Calculated properties

Formula & Symmetry & Functional & Mean atomic volume [A^3/atom] \\
\hline
Hg2W9O27 & P-62m, no. 189 & DFT-HSE06 & 14.3 \\
Si2Te3 & P1, no. 1 & rev-vdW-DF2 & 33.4 \\